Task: estimate the r2SCAN+rVV10 result for the reaction CF3C2H4SH → C3H4F3S* + H* (by S-H scission) on a-HfO₂ with an OH site density of 6.7 sites/nm² (1.19 nm² surface unit cell) (remark: one patch of a glass that a learned potential made).
Answer: atoms-in-molecules (AIM) charge of the reacting Hf atom at the transition state 2.70 e, atoms-in-molecules (AIM) charge of the reacting O atom at the transition state -1.22 e, atoms-in-molecules (AIM) charge of the reacting S atom at the transition state -0.47 e and atoms-in-molecules (AIM) charge of the reacting H atom at the transition state 0.46 e